Calculated properties

Compound, Space group, Case, Method, Remark, Result
C, Fd-3m, "W on C's site, charge -1, spin 1/2, about D2d symmetry", PBEsol on HSE06 geometries, -, net spin on all the C atoms 0.39 electrons; net spin on all the W atoms 0.61 electrons
4H-SiC, -, "Mg–C defect pair (Mg_Si–C_Si), S = 1 defect in 4H, Q = 0, occupying Si_h and Si_k, ~C1 symmetry", r2SCAN on HSE06 geometries, the ground state is unsure, net spin on all the C atoms 1.89 electrons; net spin on all the Mg atoms 0.05 electrons; net spin on all the Si atoms 0.06 electrons
monoclinic ZrO2, P21/c, "C on O's site next to Hf on Zr's site, charge +1, spin 1/2, on the O site with 3 Zr at a mean 2.09 Å, about C1 symmetry", r2SCAN on HSE06 geometries, -, net spin on all the C atoms 0.70 electrons; net spin on all the Hf atoms 0.01 electrons; net spin on all the O atoms 0.22 electrons; net spin on all the Zr atoms 0.06 electrons